a near-interface Ga vacancy, SiO2 on the polar faces of Al0.25Ga0.75N (5.8 Å into the Al0.25Ga0.75N from interface 1, the metal face, (0001), of Al0.25Ga0.75N against SiO2, at a site bonded to 4 N) was studied in HISS (remark: one site in one model; a broken-symmetry spin state; the same calculation in HSE06 missed its lab check), where its thermodynamic charge-state transition energy (0/-1) from the valence band top of Al0.25Ga0.75N equals 1.54 eV.
Within HISS, an N vacancy with added H near the interface of Si3N4 on the polar faces of Al0.25Ga0.75N (1.4 Å into the Al0.25Ga0.75N from interface 1, the metal face, (0001), of Al0.25Ga0.75N against Si3N4) (remark: one site in one model; a metastable level in HSE06; the passivant doesn't stay bonded at the defect; its depth differs with its charge; the same calculation in HSE06 missed its lab check) is found to have a thermodynamic charge-state transition energy (+4/+3) from the valence band top of Al0.25Ga0.75N of 0.88 eV and a thermodynamic charge-state transition energy (+3/+2) from the valence band top of Al0.25Ga0.75N of 0.63 eV.
Within HISS, an N dangling bond (backed by two Ga and one Al) with Se in place of the N near the interface of Al2O3 on Al0.25Ga0.75N(0001) (1.3 Å into the Al0.25Ga0.75N from interface 2, the N face, (000-1), of Al0.25Ga0.75N against Al2O3) (remark: one site in one model; the same calculation in HSE06 missed its lab check) is found to have a thermodynamic charge-state transition energy (+1/0) from the valence band top of Al0.25Ga0.75N of 0.05 eV.